ωB97X-D3(BJ) predicts that gaseous InCl2(NMe2)⁻ (doublet, anion of: dichloro(dimethylamido)indium) has a zero-point vibrational energy of 2.249 eV. ωB97X-D3(BJ) gives gaseous Ti(OMe)4⁺ (doublet, cation of: tetramethoxotitanium) a zero-point vibrational energy of 4.508 eV. ωB97X-D3(BJ) predicts that gaseous IrHF2⁺ (quartet, cation of: difluorohydridoiridium) has a zero-point vibrational energy of 0.310 eV. ωB97X-D3(BJ) predicts that gaseous RuCpH(CO) (name: carbonyl(cyclopentadienyl)hydridoruthenium) has a zero-point vibrational energy of 2.755 eV. ωB97X-D3(BJ) gives gaseous ZrF(OH)2 (name: fluorodihydroxozirconium) a zero-point vibrational energy of 0.726 eV, a lowest harmonic wavenumber ν̃_min of 57 1/cm and a highest harmonic vibrational frequency of 4012 1/cm. ωB97X-D3(BJ) gives gaseous Co(C2H4)2 (name: bis(ethylene)cobalt) a zero-point vibrational energy of 2.881 eV. ωB97X-D3(BJ) gives gaseous AlFBr (name: bromofluoroaluminium) a zero-point vibrational energy of 0.088 eV. ωB97X-D3(BJ) gives gaseous Zr(NEt2)2 (name: bis(diethylamido)zirconium) (remark: a ground state's spin is unsure) a zero-point vibrational energy of 7.567 eV. ωB97X-D3(BJ) gives gaseous GeMeI2⁺ (singlet, cation of: diiodo(methyl)germanium) a zero-point vibrational energy of 1.045 eV, a lowest harmonic wavenumber ν̃_min of 28 1/cm and a highest harmonic vibrational frequency of 3199 1/cm. ωB97X-D3(BJ) predicts that gaseous Sn(vinyl) (name: vinyltin) has a zero-point vibrational energy of 1.094 eV and a highest harmonic vibrational frequency of 3192 1/cm. ωB97X-D3(BJ) predicts that gaseous HfCl3(NCO)⁺ (doublet, cation of: trichloro(isocyanato)hafnium) has a zero-point vibrational energy of 0.414 eV, a lowest harmonic wavenumber ν̃_min of 19 1/cm and a highest harmonic vibrational frequency of 1981 1/cm. ωB97X-D3(BJ) predicts that gaseous Mg(NH2)(NEt2) (name: amido(diethylamido)magnesium) has a zero-point vibrational energy of 4.417 eV.